{"compound": "BiScO3", "space_group": "P3m1", "method": "r2SCAN meta-GGA", "ΔEf [eV atom⁻¹]": -2.39}
{"compound": "NaNO3", "space_group": "R3m", "method": "PBE+D3", "remark": "doubtful: it includes the strain energy of another functional's geometry", "ΔEf [eV atom⁻¹]": -0.97, "experiment": "NaNO3 (R-3c): formation enthalpy = -467.85 kJ/mol (298 K)"}
{"compound": "Zn4C3", "space_group": "R-3m", "method": "PET-OMAD-S (machine-learned potential)", "ΔEf [eV atom⁻¹]": 1.16}
{"compound": "Cd5ZnS3Se3", "space_group": "P3m1", "method": "r2SCAN meta-GGA", "ΔEf [eV atom⁻¹]": -0.77}
{"compound": "SnSi2O6", "space_group": "C222", "method": "r2SCAN meta-GGA", "ΔEf [eV atom⁻¹]": -2.46}
{"compound": "Co5Pd3", "space_group": "P-6m2", "method": "PET-OMat-S (machine-learned potential)", "ΔEf [eV atom⁻¹]": 0.07}
{"compound": "HfZrIrP", "space_group": "Pm", "method": "DFT-LDA", "ΔEf [eV atom⁻¹]": -1.12}
{"compound": "MnFeB8", "space_group": "P2/m", "method": "DFT (PBE)", "ΔEf [eV atom⁻¹]": -0.24}